Simulation summary

At the GGA-PBE level, zirconium orthogermanate (Cmmm, No. 65) shows a bulk modulus K of 198 GPa. Experimentally, ZrGeO4 (I41/a) has a bulk modulus of 238 GPa.